With DFT (r2SCAN), we obtain for Pd2CoHf6(010) in Amm2, #38 (6.9-Å-thick slab) a work function of 4.0 eV.
Calculations on Cu4Pt5W(110) in P4/mmm, #123 (3.9-Å-thick slab) with DFT (PBEsol) yield a work function of 5.3 eV.
With DFT (PBEsol), we obtain for PtLa2Ba(11-20) in R-3m, #166 (4.2-Å-thick slab) a work function of 2.7 eV.
With mBEEF, we obtain for a film with its surfaces parallel to the (10-10) planes of Sn2Al3PtCa3 (approximately 12 Å thick, indexed in the ordered unit cell, with Mg on the outermost Ca sites) a work function of 4.3 eV.